First-principles data

crystal & case & functional & remark & harmonic vibrational frequency [cm⁻¹] \\
\hline
Si(100)-(2×1) with coadsorbed NH2 and H (one pair per dimer, all NH2 along one edge of the dimer row) & band of the bend of NH bonded to Mo and Si (the higher in wavenumber of 2 such; one mode per cell) at the reacting site after the step N-H* + MoO2Cl2 → N-MoO2Cl* + HCl, 1.2 nm² surface cell & rev-vdW-DF2 & the product may have lower forms & 1147 \\